1. amorphous SiO2 surface bearing 4.1 OH groups per nm², reaction O-H* + EtI → O-C2H5* + HI (EtI = iodoethane), 1.45 nm² surface unit cell: r²SCAN+rVV10 (remark: one patch of a glass that a learned potential made; the slab has a lower form) C–O bond length of the newly formed bond in the product 1.44 Å
2. InGaZnO4 in the amorphous state, O atom (neighbours Ga at 1.79 Å (which has 4 O), Zn at 1.93 Å (4 O), Zn at 1.94 Å (4 O)), pristine, quenched model 8, 1 eV broadening, energies calibrated against the measured ZnO peak: LAK with a full core hole on r²SCAN geometries (remark: not checked against measurements; a learned potential made the glass) O K-edge absorption intensity at the top of peak 1 of 3 (as a cross section) 0.90 Mb, O K-edge absorption cross section at the 2nd of 3 peaks 1.00 Mb, O K-edge XANES intensity at the top of peak 3 of 3 (as a cross section) 0.36 Mb